crystal	space group	system	method	remark	net spin magnetic moment per cell [μ_B]	maximum local spin moment [μ_B]
Fe3Al2Si3	P-1	point defect Te_Al (13-fold site), on 1 of 8 sublattice sites	GGA-PBEsol	-	3	0.465
AgInGeO4	I-4	neutral O interstitial, 28-atom cell	GGA-PBEsol	doubtful: the moment doesn't fit the electron count, so bands are partly filled on this k-mesh	0.524	0.119
strontium tungstate	C2/c	point defect Ni_W, on 1 of 4 sublattice sites	r²SCAN+rVV10	-	4	1.519
calcium orthogermanate	Fddd	point defect Sb_Ge, on 1 of 6 sublattice sites	r²SCAN+D3(BJ)-ATM	-	1	0.144